Calculated properties

Task: estimate the GGA-PBEsol result for a neutral In-on-Al antisite (site 1 of 2) in Al3In (I4/mmm) (36-atom cell).
Answer: density of states within about 0.4 eV of the Fermi energy 0.455 states/eV per atom